We ran r2SCAN meta-GGA on tetragonal Hf<sub>2</sub>AuSi<sub>2</sub> (#127) and found that its calculated band gap with spin-orbit coupling is 0.00 eV.